Computed values

Compound  Space group  Theory  Result
Hf3Fe8Zn  R3m  DFT (r2SCAN)  average Bader charge of Hf 1.38 e; average Bader charge of Fe -0.51 e; average Bader charge of Zn -0.08 e
C2H6O2  P212121  r²SCAN+rVV10  electron DOS mass mde 1.5 mₑ; effective density of states for electrons at room temperature 4.8e+19 cm^-3; E_CB2 − E_CB1 0.64 eV; hole mass 8.5 mₑ; DOS effective mass m*_DOS (holes) 12 mₑ; effective density of states at the valence band edge at room temperature 1e+21 cm^-3
triclinic C10H10BrNO3S  P-1, No. 2  r²SCAN+rVV10  m*h (5° off [1−10]) 7.3 mₑ; m* of holes at 12° from the normal to (001) 21 mₑ
orthorhombic Ba2AuSe  Cmcm, No. 63  r²SCAN+rVV10  CIE L* 49; a* value 0.00; b* value -11; C* 11